Calculated properties

Calculations on holes in calcium magnesium silicide CaMgSi (No. 62) with r²SCAN with spin–orbit coupling (remark: The undoped crystal's own electrons and holes change the coefficient by 10 μV/K or more up to 10¹⁸ per cm³ at 300 K, up to 10¹⁹ at 600 K and up to 10²⁰ at 900 K, and the second set's often at heavier doping and lower temperature too. Those values, of which some even have their sign reversed, hang on the gap, and on giving electrons and holes the same relaxation time. r2SCAN usually makes a gap too narrow. HSE06 gives these bands a gap of 0.29 eV) yield a maximum power factor per unit relaxation time (PF/τ) for Seebeck magnitudes ≥ 100 μV/K at 300 K of 3.6 ×10¹⁰ W/(m K² s), a maximum power factor per unit relaxation time (PF/τ) for Seebeck magnitudes ≥ 100 μV/K at 600 K of 16 ×10¹⁰ W/(m K² s) and a maximum power factor per unit relaxation time (PF/τ) for Seebeck magnitudes ≥ 100 μV/K at 900 K of 35 ×10¹⁰ W/(m K² s). Calculations on the barium yttrium iron oxide Ba₃YFe₂O₉ (No. 156) with r²SCAN+U and HSE06 yield a high-frequency dielectric constant of 5.63, a lattice contribution to the permittivity ε_latt of 21.0, an index of refraction of 2.37, a linear birefringence of 0.173, a below-gap reflectance of 0.166 and an electronic polarizability αe of 30.5 Å³ per formula unit. Calculations on the strontium tin sulfide Sr₃SnS₄ (No. 25) with r²SCAN+rVV10 (remark: without LO-TO splitting) yield a top zone-centre optical mode of 256 cm⁻¹. With r²SCAN+rVV10, we obtain for alpha-V2O5 (Pmmn) (at 300 K) a phonon frequency below which 50% of the heat is carried of 93 cm⁻¹ and a phonon frequency below which 90% of the heat is carried of 358 cm⁻¹. Calculations on the terbium molybdenum boride TbMoB₄ (No. 55) (at T = 600 K) with DFT (r2SCAN) yield a phonon frequency below which 50% of the heat is carried of 87 cm⁻¹ and a phonon frequency below which 90% of the heat is carried of 189 cm⁻¹. Calculations on rhombohedral MnNiLa₂O₆ with PBEsol+U yield an ωLO,max of 672 cm⁻¹. With HSE06 with spin–orbit coupling, we obtain for holes in AlVO4 (P-1) (remark: The holes are so heavy that they may hop rather than move in bands, which the calculation assumes) a thermopower S with 1e+18 carriers/cm³ at 900 K of 788 μV/K, a thermopower S with 1e+19 carriers/cm³ at 900 K of 590 μV/K, a thermopower S with 1e+20 carriers/cm³ at 900 K of 392 μV/K and a thermopower S with 1e+21 carriers/cm³ at 900 K of 194 μV/K. Calculations on the lutetium oxide Lu₂O₃ (No. 167) (at T = 600 K) with DFT (r2SCAN) yield an upper cut-off frequency enclosing 50% of the integrated spectral thermal conductivity κ(ω) for 100 nm grains of 70 cm⁻¹ and an upper cut-off frequency enclosing 90% of the integrated spectral thermal conductivity κ(ω) for 100 nm grains of 163 cm⁻¹. Calculations on Ba₃ZnB₅O₁₄P (No. 31) with DFT (r2SCAN) yield a max. thickness-shear k² of 3.3 %, a largest effective e31 of a substrate-clamped film of 0.39 C m⁻² and a maximum harvesting FOM (e31,f)²/(ε_0ε_r) of 2.0 GPa. Calculations on double perovskite NbLuCa₂O₆ with DFT (r2SCAN) yield an ωLO,max of 726 cm⁻¹. With DFT (r2SCAN), we obtain for tetragonal YOF (No. 129) a directionally averaged linear thermal expansion coefficient αL at 1000 K of 14.7 ppm/°C. Calculations on the tantalum carbide Ta₃C₂ (No. 166) with DFT (r2SCAN) yield an atomic volume of 12.7 Å3/atom. With DFT (r2SCAN), we obtain for Gd₂Si₂O₇ (No. 14) a phonon free energy at 50 K of 82 meV per atom, a phonon free energy at 100 K of 81 meV per atom, a phonon free energy at 200 K of 73 meV per atom, a phonon free energy at 298 K of 58 meV per atom, a phonon free energy at 600 K of -21 meV per atom and a phonon free energy at 1000 K of -177 meV per atom. With DFT (r2SCAN), we obtain for tau4-Al₃FeSi₂ (No. 60) (at T = 300 K) a phonon frequency below which 50% of the heat is carried of 83 cm⁻¹ and a phonon frequency below which 90% of the heat is carried of 217 cm⁻¹. With DFT (r2SCAN), we obtain for Ga₄CdAs₄Se (No. 160) (at T = 300 K) a κL of 12 W/m·K, a lattice thermal conductivity κ_pure of isotopically pure material of 12 W/m·K, a polycrystalline lattice thermal conductivity (100 nm grain size) of 6.4 W/m·K, a lattice thermal diffusivity of 7.1 mm²/s, a CV of 1.63 MJ/(m³ K) and a heat-capacity-weighted mean anharmonic linewidth relative to frequency (%) of 0.86. Calculations on the magnesium niobium oxide MgNb₃O₈ (No. 8) with PBEsol+U yield a longitudinal e_max of 0.62 C m⁻², a maximum longitudinal piezoelectric strain constant of 8.2 pC/N, a maximum piezoelectric strain constant in shear of 19.5 pC/N, an abs(dh) of 1.5 pC/N, a maximum g33 over all directions of 24.0 mV m/N and a square of the maximum thickness-mode electromechanical coupling factor of 0.8 %. With r²SCAN+rVV10, we obtain for HfP₂Se₆ (No. 146) (at T = 300 K) a κL of 2.6 W/m·K, a lattice thermal conductivity κ_pure of isotopically pure material of 2.6 W/m·K, a polycrystalline lattice thermal conductivity (100 nm grain size) of 1.6 W/m·K, a lattice thermal diffusivity of 1.8 mm²/s, a CV of 1.40 MJ/(m³ K) and a heat-capacity-weighted mean anharmonic linewidth relative to frequency (%) of 1.2. Calculations on the zinc indium aluminum oxide Zn₃InAlO₆ (No. 160) (at T = 600 K) with DFT (r2SCAN) yield an a-axis κph within one 100 nm crystallite of 8.8 W/m·K, a lattice thermal conductivity κL of an individual 100 nm crystallite along the b axis of 8.8 W/m·K and a lattice contribution to the thermal conductivity along c within one grain of size 100 nm of 3.4 W/m·K. Calculations on PdSrTeO₆ (No. 149) with DFT (r2SCAN) yield a square root of the c-axis mean-square displacement (MSD) of Sr at 298 K of 0.074 Å, a u_rms of Sr perpendicular to c at 298 K of 0.090 Å, a square root of the c-axis mean-square displacement (MSD) of Pd at 298 K of 0.074 Å, a u_rms of Pd perpendicular to c at 298 K of 0.059 Å, a square root of the c-axis mean-square displacement (MSD) of Te at 298 K of 0.074 Å and a u_rms of Te perpendicular to c at 298 K of 0.059 Å. With DFT (r2SCAN), we obtain for antifluorite Li₂O (at T = 600 K) a κL of 10 W/m·K, a lattice thermal conductivity κ_pure of isotopically pure material of 10 W/m·K, a polycrystalline lattice thermal conductivity (100 nm grain size) of 9.2 W/m·K, a lattice thermal diffusivity of 2.2 mm²/s, a CV of 4.70 MJ/(m³ K) and a heat-capacity-weighted mean anharmonic linewidth relative to frequency (%) of 5.2. With DFT (r2SCAN), we obtain for Na₂BaMgP₂O₈ (No. 147) a square root of the c-axis mean-square displacement (MSD) of Na at 298 K of 0.135 Å, a u_rms of Na perpendicular to c at 298 K of 0.116 Å, a square root of the c-axis mean-square displacement (MSD) of Ba at 298 K of 0.069 Å, a u_rms of Ba perpendicular to c at 298 K of 0.105 Å, a square root of the c-axis mean-square displacement (MSD) of Mg at 298 K of 0.074 Å and a u_rms of Mg perpendicular to c at 298 K of 0.077 Å. With DFT (r2SCAN), we obtain for the copper cobalt tin sulfide CuCo₃Sn₂S₈ (No. 44) a centroid of the Cu-projected phonon DOS of 122 cm⁻¹, a centroid of the Co-projected phonon DOS of 206 cm⁻¹, a centroid of the Sn-projected phonon DOS of 145 cm⁻¹ and a centroid of the S-projected phonon DOS of 278 cm⁻¹. Calculations on LaVP₂O₈ (No. 5) with r²SCAN+U yield an atomic volume of 12.6 Å3/atom. When Y2O3 (Ia-3) is measured, the electronic permittivity is 3.64. With DFT (r2SCAN), we obtain for cubic Y₂O₃ a dominant Raman mode frequency of 375 cm⁻¹, a percentage of the total Raman spectral area in the strongest line of 69, a scattering efficiency of the most intense Raman band of 140 ×10⁻⁹ per cm per sr, a combined scattering efficiency of all Raman-active modes of 200 ×10⁻⁹ per cm per sr and an average electronic dielectric constant of 3.75. With PBEsol on HSE06 bands with spin–orbit coupling, we obtain for electrons in chalcopyrite CuBSe2 (I-42d) an all-valley density-of-states mass m_DOS at 300 K of 0.42 m_e, an effective DOS at 300 K of 0.67 ×10¹⁹ per cm³, a S (model, 1e18 cm⁻³, 300 K) of -340 μV/K, a highest model-predicted power factor (PF) at 300 K of 25 μW/(cm K²), a high-frequency dielectric constant of 8.40 and a static dielectric constant ε0 of 9.3. Calculations on half-Heusler SnAuEr with DFT (r2SCAN) yield an elastic stiffness constant C11 of 150 GPa, an elastic stiffness constant C12 of 66.2 GPa and an elastic stiffness constant C44 of 54.8 GPa. With r²SCAN+rVV10 and r²SCAN, we obtain for Ag2AsPSe4 (P1) a dominant Raman mode frequency of 224 cm⁻¹, a percentage of the total Raman spectral area in the strongest line of 18, a scattering efficiency of the most intense Raman band of 4300 ×10⁻⁹ per cm per sr, a combined scattering efficiency of all Raman-active modes of 24000 ×10⁻⁹ per cm per sr and an average electronic dielectric constant of 8.11. With r²SCAN with spin–orbit coupling, we obtain for holes in strontium aluminum hydride SrAl₂H₂ (No. 164) (remark: The undoped crystal's own electrons and holes change the coefficient by 10 μV/K or more up to 10²⁰ per cm³ at 300 K, up to 10²⁰ at 600 K and up to 10²⁰ at 900 K, and the second set's often at heavier doping and lower temperature too. Those values, of which some even have their sign reversed, hang on the overlap, and on giving electrons and holes the same relaxation time. r2SCAN can close a real gap. HSE06 gives these bands no gap) a thermopower S with 1e+18 carriers/cm³ at 600 K of -28 μV/K, a thermopower S with 1e+19 carriers/cm³ at 600 K of -27 μV/K, a thermopower S with 1e+20 carriers/cm³ at 600 K of -18 μV/K and a thermopower S with 1e+21 carriers/cm³ at 600 K of 35 μV/K. Calculations on holes in calcium gallium tantalum oxide CaGaTaO₅ (No. 15) with r²SCAN with spin–orbit coupling yield a max. power factor/τ (T = 300 K) of 14 ×10¹⁰ W/(m K² s), a max. power factor/τ (T = 600 K) of 26 ×10¹⁰ W/(m K² s) and a max. power factor/τ (T = 900 K) of 31 ×10¹⁰ W/(m K² s). Calculations on the nickel cobalt oxide NiCo₅O₁₂ (No. 2) (at T = 300 K) with r²SCAN+U+rVV10 yield an upper cut-off frequency enclosing 50% of the integrated spectral thermal conductivity κ(ω) for 100 nm grains of 191 cm⁻¹ and an upper cut-off frequency enclosing 90% of the integrated spectral thermal conductivity κ(ω) for 100 nm grains of 353 cm⁻¹. With DFT (r2SCAN), we obtain for perovskite HfBaS₃ a pressure coefficient of the highest-frequency mode of 6.8 cm-1/GPa, a Grüneisen parameter of the highest-frequency mode of 1.26, a γ_min for phonon modes with ω ≥ 50 cm-1 of 0.7 and a bulk modulus of elasticity of 80 GPa. With r²SCAN+rVV10, we obtain for the bismuth indium selenide BiIn₂Se₄ (No. 126) (remark: without LO-TO splitting) a top zone-centre optical mode of 245 cm⁻¹.